WCrB2 in I41md, tetragonal was studied in HISS, where its DOS near E_F (about ±0.4 eV) equals 0.281 states/eV per atom. Within PBEsol, Pd substituting for Au in La6Ir2CoAu in R3 (1 in 4) is found to have a DOS near E_F (about ±0.4 eV) of 0.766 states/eV per atom. Within LDA, Ga substituting for Sn in UAu2Sn in R-3m (1 in 8) is found to have a DOS near E_F (about ±0.4 eV) of 1.883 states/eV per atom, a M_tot per cell of 0.000 μB and a largest atomic spin magnetic moment of 1.966 μB. WV2O5N in Cm, monoclinic (middle pair) was studied in r2SCAN, where its DOS near E_F (about ±0.4 eV) equals 0.218 states/eV per atom, its DOS spin polarization near E_F equals 98.67 %, its M_tot per cell equals 6 μB and its largest atomic spin magnetic moment equals 1.547 μB. Zr2PdAl3 in R-3m was studied in optB88-vdW, where its DOS near E_F (about ±0.4 eV) equals 0.871 states/eV per atom. A neutral S-on-Se antisite in Mo3ReS6Se2 in Pmm2 (24-atom cell) was studied in LDA (remark: doubtful: the cells may differ in a second way, such as a distortion that only some of them made, so their differences needn't come from the stated change), where its DOS near E_F (about ±0.4 eV) equals 0.192 states/eV per atom. AgCu2Al4 in R-3m, rhombohedral was studied in mBEEF, where its DOS near E_F (about ±0.4 eV) equals 0.271 states/eV per atom. IrRu3O8 in Immm, orthorhombic was studied in vdW-DF3-opt2, where its DOS near E_F (about ±0.4 eV) equals 0.556 states/eV per atom and its ΔH_mix relative to RuO2 (P42/mnm) and IrO2 (P42/mnm) equals -10.33 meV per atom.